Computed values

V_N + O near the Al2SiO5/GaN(0001) interface, interface 1 (Al2SiO5 on Ga-polar GaN(0001)), 1.5 Å into the GaN by r²SCAN (remark: one site in one model; the defect moves or rebonds away from this site; includes a wider rearrangement of the stack; not checked against measurements) → energy change upon passivation, with atoms supplied by or released as O2 molecules and the Fermi energy at the center of the GaN bandgap (negative when exothermic) -3.53 eV, passivation reaction energy (negative if exothermic) from H2O, releasing H2 (Fermi level at mid-gap of GaN) -1.04 eV